Calculations on a sheet of Pb3SnO4 in Pm (1 layer) with HSE06 hybrid DFT yield a computed band gap of 3.19 eV.

With DFT-LDA, we obtain for neutral F in an interstitial position (Fᵢ) in pyrolusite (manganese dioxide) (manganese-rich, 24 atoms/cell) (remark: doubtful: it includes the strain energy of another functional's geometry) a formation energy of 2.52 eV.

Calculations on TeSe₂ in C2, monoclinic with PBEsol+D3(BJ) (remark: doubtful: it relaxed to a cell whose proportions differ from the given one's by over 8%) yield an energy of mixing from Se and Te in the P3121 structure of -30.07 meV/atom.

With PBE+D3(BJ), we obtain for Cl at the S position (Cl_{S}) (site 1 of 3) in Sn₂PtS₆ in P3̄m1, trigonal (1 in every 24 substituted) a lattice constant a of 3.641 Å, a lattice constant c of 16.42 Å, a mean distance from the doped site to its 3 nearest neighbours of 2.530 Å and a change in volume per atom of 0.497 %.

Calculations on a (110)-oriented slab of lead selenide (PbSe) (approximately 9 Å thick, with Sn on the outermost Pb sites) with DFT (PBEsol) yield a computed smallest direct gap of 0.923 eV.

Calculations on the (010) facet of RbAgHfTe₃ in P2₁/m, monoclinic (d_slab = 8.3 Å) with DFT-LDA yield an ionization potential of 4.73 eV.

With DFT (PBEsol), we obtain for the (100) facet of ordered ZnSe₀.₂Te₀.₈ in Imm2, orthorhombic (d_slab = 4.2 Å) a surface energy of 0.29 J/m².

With PET-OMAD-S (machine-learned potential), we obtain for the (11-20) surface of MgHg2STe2 in P3m1 (8.9 Å film) a surface energy of 0.17 J/m².

Calculations on N at the O position (N_{O}) (site 2 of 2) in zinc metastannate (ZnSnO₃) in R32, rhombohedral (1 in every 24 substituted) with DFT (PBEsol) yield a net spin moment of the cell of 1 μB and a largest spin moment on one atom of 0.699 μB.

With DFT (PBEsol), we obtain for the (010) facet of ordered Ta₀.₅Nb₀.₅P in Cm, monoclinic (d_slab = 8.3 Å) a work function of 4.71 eV.

With PBEsol+D3(BJ), we obtain for InGa₃B₂P₆ in P3m1, trigonal a computed gap between filled and empty levels of 0.155 eV.

With DFT (PBEsol), we obtain for ordered AlAs₀.₇₅P₀.₂₅ in P4̄3m, cubic a formation energy of -0.46 eV per atom.

Calculations on a two-dimensional crystal of TiSn₂Se₆ in C2/m, monoclinic (1L) with r2SCAN+rVV10 yield a density of states within about 0.2 eV of the Fermi level of 0.163 states/eV per atom.

Calculations on the (110) facet of CoRuAl₂ in P4/mmm, tetragonal (d_slab = 10.3 Å) with SevenNet-0 (machine-learned potential) yield a surface energy of 2.36 J/m².

Calculations on Al at the Si position (Al_{Si}) in orthorhombic platinum silicide (25% Al-doped) with revPBE yield a density of states within about 0.4 eV of the Fermi level of 0.224 states/eV per atom.

With SevenNet-0 (machine-learned potential), we obtain for neutral Sc on the Ru site (Sc_{Ru}) in ScRu in R3̄m, rhombohedral (32-atom supercell at +2% equibiaxial strain parallel to (111), Sc-rich growth conditions) a formation energy of -0.28 eV.